Computed values

M-phase (P21/c) ZrO₂ (001) film with 6 layers of metal ions and vacuum on both sides, 2×1 surface cell, unpassivated surfaces, 1 Ca_Zr and 1 V_O per 54 Å² supercell, dopants in the first (outermost) cation layer; one-shot HSE06 on r2SCAN+rVV10 orbitals and geometries (remark: the same calculation in r2SCAN+rVV10 missed its lab check; the doped film is only metastable with the dopants in the middle); segregation energy per Ca atom from the film center, negative if favored -1.659 eV per Ca
a free-standing (001) film of 6 cation layers cut from polar orthorhombic (Pca21) Hf0.5Zr0.5O2, polar axis c, Hf and Zr in alternate planes, 1×2 cell, with 2 × (OH⁻ added on the positive face and H⁺ added on the negative face), doped with 1 Ca for Hf and 1 O vacancy per 53 Å² cell, dopants in the outermost cation layer at the polarization's positive face; r2SCAN on r2SCAN+rVV10 geometries (remark: the same calculation in r2SCAN+rVV10 missed its lab check; includes a lasting rearrangement of the host; includes a rearrangement of a face with the dopants in the middle); segregation energy per Ca atom from the film center, negative if favored -0.562 eV per Ca